First-principles data

Sn2PbSi (space group P21/m, #11), arsenic on the lead site (AsPb), on 1 of 8 sublattice sites / DFT-LDA (remark: doubtful: it includes the strain energy of another functional's geometry) / substitutional energy -0.1 eV
PbSiAsSb (space group R3m) / DFT-LDA (remark: doubtful: the gap is so narrow that the bands may be crossed or inverted) / theoretical E_g (direct) 0.881 eV
ZrMoPt4Si6 (space group Pm) / DFT (PBEsol) / mean density of states in a window of roughly ±0.4 eV centred on E_F 0.286 states/eV per atom
GaTaO4 (gallium tantalate) (space group Pmc21, #26), (010) facet, 10.0 Å thin film / DFT (PBE) / average nearest-neighbor distance 1.954 Å / slab thickness between the outermost nuclei 9.216 Å / shortest interatomic contact 1.930 Å
Ta3Hf4TiSi8 (space group Pmm2) / r2SCAN meta-GGA (remark: doubtful: it includes the strain energy of another functional's geometry) / formation energy -0.4 eV atom⁻¹
WC-type niobium nitride, (11-20) facet, 13.2 Å thin film / PW91 / vacuum work function 4.1 eV; vs experimental value: NbN (phase not stated): work function = 3.92 eV
CsRbSb4S8 (space group P1, #1) / PET-MAD-S 1.6+D3(BJ) (machine-learned potential) (remark: doubtful: it relaxed to a cell whose proportions differ from the given one's by over 8%) / formation energy -0.7 eV atom⁻¹
TaNbC2 (space group P-6m2, #187), antimony on the niobium site (SbNb), on 1 of 9 sublattice sites / r2SCAN+SOC (remark: doubtful: it includes the strain energy of another functional's geometry) / substitutional energy 3.6 eV
ScAl2N3 (space group P63mc), Si substituting for Sc, 1 in 6 / HSE06 hybrid DFT / theoretical largest energy gap near the Fermi level 4.200 eV / theoretical gap between the highest occupied and lowest unoccupied levels 0.000 eV / M_tot per cell 1 μB / largest local magnetic moment (spin contribution) 0.126 μB
cubic indium phosphide (space group F-43m, #216) / optB86b-vdW / theoretical E_g (direct) 0.605 eV; vs experimental value: band gap = 1.35 eV (sphalerite, at Γ)
AlB2-type tantalum diboride / PET-OMat-S (machine-learned potential) / formation energy -0.6 eV atom⁻¹; vs experimental value: formation enthalpy = -209.2 kJ/mol (hexagonal, 298 K)
GeSi2 (space group Imm2) / HSE06@PBE / theoretical largest energy gap near the Fermi level 1.183 eV / theoretical gap between the highest occupied and lowest unoccupied levels 1.183 eV
theta-alumina, (110) facet, 8.6 Å thin film / DFT (PBE) / average nearest-neighbor distance 1.771 Å / slab thickness between the outermost nuclei 7.899 Å / shortest interatomic contact 1.730 Å
Pb2CdS2Se (space group P3m1, #156), neutral selenium antisite on the lead site (SePb) (next to 6 S), 24-atom simulation cell / HSE06@PBE / theoretical largest energy gap near the Fermi level 1.221 eV / theoretical gap between the highest occupied and lowest unoccupied levels 1.221 eV
MgAl2 (space group P-3m1), (10-11) surface, 7.6 Å film / BLYP (remark: doubtful: it includes the strain energy of another functional's geometry) / specific surface energy 0.4 J m-2
WMoO4 (space group P-6m2, #187), neutral vacancy on the molybdenum sublattice (VMo), 24-atom supercell, elemental reference states / PBE+D3(BJ) / E_form 6.0 eV